Computed values

We ran r2SCAN meta-GGA on hexagonal K₃Bi in P6₃/mmc and found that its density is 3.138 g cm⁻³, its average nearest-neighbour interatomic distance is 3.560 Å, its lattice parameter a is 7.963 Å, its unit-cell edge length c is 6.288 Å and its ⟨d⟩ from the K site to its 12 NNs is 3.970 Å. Measurements on it find a density of 2.98 g/cm³ (hexagonal, calculated density) and a = 6.178, c = 10.933 Å (LT, Na3As type, phase stable below 673 K).